We ran HSE on ordered HgBr0.5Cl0.5 (I4mm) and found that its calculated Eg is 3.0 eV.

We ran HSE on zirconium nitride fluoride (ZrNF) (R-3m) and found that its calculated Eg is 3.4 eV.

When KPH2 (Imm2) is calculated with r²SCAN, the calculated Eg is 2.4 eV.

When TlGaS3 (Cmc21) is calculated with G0W0 with spin-orbit coupling, the calculated Eg is 1.4 eV.

We ran r2SCAN+rVV10 on titanium technetium ruthenium antimonide (TiTcRuSb) (P4mm) and found that its calculated Eg is 0.0 eV.

We ran HSE on CdXe3 (P6_3/mmc) and found that its calculated Eg is 4.0 eV.

We ran r²SCAN on thorium ruthenium iodide (ThRuI) (P-3m1) and found that its calculated Eg is 0.0 eV.

We ran r2SCAN+rVV10 on magnesium thiogallate (MgGa2S4) (P-3m1) and found that its calculated Eg is 1.7 eV.